Simulation summary

alpha-Al2O3 [R-3c], Sc on Al's site, in its lowest form at each charge by DD-r2SCAN (remark: the supercell may bias an open shell's anisotropy; not checked against measurements) → ∂E^f/∂ε_biax, (001) plane, tensile ε > 0, q = +1, EF = VBM -202 meV/%, strain derivative of the defect formation energy for uniaxial stress along [100] (tensile strain positive), charge state +1, EF at the VBM, minimum over defect orientations -84 meV/%, maximum strain derivative of the defect formation energy over orientations, uniaxial tension along [100], charge state +1, Fermi level at the VBM -50 meV/%